Calculated properties

vitreous La$_{2}$Si$_{2}$O$_{7}$, reaction Si-O + HBr → Si-Br + H-O of one molecule with one Si-O bond, lowest found in a search over such bonds by r2SCAN+rVV10 (remark: barely checked against measurements; a learned potential made the glass; probably about 0.2 eV too low, to judge by coupled cluster on molecules; the search is unsure in glasses with a metal; the molecule may have easier ways to react) → barrier height ΔE‡ relative to the infinitely separated molecule and glass 1.22 eV
hydrogen interstitial defect in amorphous In-Si-Zn oxide of metal composition In:Si:Zn = 3:1:2, mean over sites by HSE06 + transition-state theory with r2SCAN prefactors (remark: a learned potential made the glass; not checked against measurements; in r2SCAN it would probably ionise first at some sites; a larger cell would probably lower r2SCAN's barrier at some sites) → order of magnitude (log10) of the per-second rate of the lowest-barrier hop from H on metal to hydroxyl at 100 °C, charge -1 0.4, order of magnitude (log10) of the per-second rate of the lowest-barrier hop from H on metal to hydroxyl at 250 °C, charge -1 4.0, order of magnitude (log10) of the per-second rate of the lowest-barrier hop from H on metal to hydroxyl at 400 °C, charge -1 6.1
amorphous In-Ga oxide (In:Ga = 1:5), Ga atom (bonded to 4 O; 3.94 Å from the defect) at interstitial H (charge -1; as H on metal; nearest metals In at 1.7 Å, Ga at 2.3 Å, Ga at 2.7 Å, Ga at 2.9 Å and Ga at 3.0 Å) by LAK on r2SCAN geometries (remark: such values missed their lab check; a learned potential made the glass; usually not the lowest form at this charge; includes a lasting rearrangement of the glass) → C_Q(⁷¹Ga) -14.4 MHz
gallium(III) nitride, fluorine-vacancy pair ($\mathrm{F_{i}}$–$\mathrm{V_{Ga}}$), net spin 1 μB at charge -1 and 0 μB at charge -2 by DD-r2SCAN + one-dimensional multiphonon theory with HSE06 coupling (remark: such values missed their lab check badly, and real capture can be far faster) → electron trapping cross-section at 300 K, direct multiphonon mechanism, trap charge -1 before capture 1.8e-19 cm²
halite-structured AlN with a cation-site Si occupancy of 4.17% and an anion-site C occupancy of 4.17%, stress-free, one quasi-random Al46Si2C2N46 cell by r2SCAN meta-GGA (remark: the same calculation in r2SCAN+rVV10 missed its lab check) → E − E$_{wz}$ 396.4 meV per formula unit
rutile stannic oxide (P4$_{2}$/mnm), cadmium-for-tin substitution (CdSn), charge -1, spin 1/2, about C2h symmetry, nucleus: Sn with 6 O at 2.01 to 2.08 Å, 3.63 Å from the atom with the most spin, mean of 4 alike by PBEsol on HSE06 geometries (remark: the isotropic part lacks core polarization) → isotropic ¹¹⁹Sn hyperfine coupling constant A$_{iso}$ 26.8 MHz, anisotropic part (A∥ − a)/2 of the ¹¹⁹Sn hyperfine interaction -1.70 MHz
hydroxylated m-HfO$_{2}$($\bar{1}$11) (2.3 terminal OH and 2.3 μ-OH per nm²), band of the symmetric Hf-O stretch of OH bonded to two Hf (mixed with the bend of OH bonded to two Hf; one mode per cell) at the reacting site after the step OH* + MeSO3H → O3SMe* + H2O, 1.3 nm² cell by DFT (PBEsol) (remark: the product may have lower forms) → mean length of the bonds involved in the stretch 2.134 Å
gas-phase dissociation W(CO)4(thf)⁻ → W(CO)3(thf)⁻ + CO, thf: tetrahydrofuran by ωB97M-V//ωB97X-D3(BJ) (remark: not checked against measurements) → dissociation energy (T = 0 K) 2.01 eV